Calculated properties

* SrAg2NiCl8 (P2/m): r2SCAN+U+rVV10 net magnetic moment μ 0.00 μ_B/atom
* Ba2NiTe4O10Cl2 (P-1): r2SCAN+U net magnetic moment μ 0.00 μ_B/atom
* Tutton salt Rb2Mn(SO4)2·6H2O: r2SCAN+U net magnetic moment μ 0.16 μ_B/atom
* Mn2Pu5S12 (C2/m): DFT (r2SCAN) net magnetic moment μ 1.58 μ_B/atom
* V4Co5As5 (I-4): DFT (r2SCAN) net magnetic moment μ 0.00 μ_B/atom
* Zn2(O2)F4 (C2/m): r2SCAN+rVV10 net magnetic moment μ 0.00 μ_B/atom
* CsCo2F6 (I4_1/amd): r2SCAN+U net magnetic moment μ 0.00 μ_B/atom
* CsCeCoSe3 (Cmcm): r2SCAN+rVV10 net magnetic moment μ 0.00 μ_B/atom